{"formula": "FeCoB2", "sg": "Amm2, #38", "case": "(010) facet, 5.7 Å thin film", "xc": "PBE", "vacuum work function [eV]": 4.7}
{"formula": "CdCl2-type NiI2", "sg": "R-3m", "case": "sheet, 4 layers", "xc": "rev-vdW-DF2", "remark": "not the ground state", "vacuum work function [eV]": 5.3}
{"formula": "TiNbC2", "sg": "P4/mmm, #123", "case": "(110) facet, 6.6 Å thin film", "xc": "r2SCAN", "vacuum work function [eV]": 3.6}
{"formula": "NbIrSi", "sg": "Pnma, #62", "case": "(100) facet, 9.6 Å thin film", "xc": "PBEsol", "vacuum work function [eV]": 4.9}
{"formula": "TiAu2", "sg": "I4/mmm, #139", "case": "(100) facet, 8.5 Å thin film", "xc": "PBEsol", "vacuum work function [eV]": 4.4}
{"formula": "rock-salt niobium monocarbide", "case": "(110) facet, 14.3 Å thin film", "xc": "LDA", "vacuum work function [eV]": 4.2, "experimental value": "NbC (Fm-3m): work function 3.8 eV"}
{"formula": "AgO", "case": "(101) film, about 8 Å thick, with Se for the outermost O", "xc": "PBE+D3(BJ)", "vacuum work function [eV]": 5.2}
{"formula": "HfSnSe4", "sg": "P2/m", "case": "sheet, 1 layer", "xc": "PBE+D3(BJ)", "vacuum work function [eV]": 5.8}